| crystal | case | functional | remark | Sm solution energy with bixbyite Sm2O3 as source and monoclinic HfO2 as sink [eV per Sm] | doping-induced shift in the vacuum-level offset (high-E_vac side minus low-E_vac side, as assigned before doping) [eV] |
|---|---|---|---|---|---|
| m-Hf0.5Zr0.5O2 (001) slab in vacuum (P21/c, 6 cation layers) | Hf/Zr alternating planes, 2×1 cell, bare surfaces, 2 Sm_Hf and 1 V_O per 53 Å² cell, dopants in the subsurface cation layer of the face whose vacuum level was lower before doping | r²SCAN+rVV10 | not checked against measurements | 0.503 | 0.69 |